Simulation summary

Compound & Space group & System & Method & Remark & Result \\
\hline
wurtzite gallium(III) nitride & P63mc & silicon–scandium complex (Si(Ga)–Sc(Ga)), charge +1 & DFT (r2SCAN) & - & net Bader charge of one nitrogen atom located 1.1 Å from the centre of the defect -1.92 e; avg. Bader charge (2 N sites, 2.4 Å from defect center) -1.85 e; avg. Bader charge (2 N sites, 2.6 Å from defect center) -1.66 e; net Bader charge of one gallium atom located 2.7 Å from the centre of the defect 1.61 e; avg. Bader charge (3 Ga sites, 2.8 Å from defect center) 1.61 e; net Bader charge of one nitrogen atom located 3.2 Å from the centre of the defect -1.86 e \\
single N atom inserted into amorphous Ta50C25N25 & - & in one cell, at the highest saddle of the easiest endless path, with nearby atoms Ta 2.01, C 2.06, Ta 2.09, Ta 2.13 Å away & DFT (r2SCAN) & a learned potential made the glass & QTAIM charge on N -1.26 e; approximate partial volume of N 4.4 Å3; greatest distance moved by a host atom (one of the nitrogen atoms) 0.62 Å \\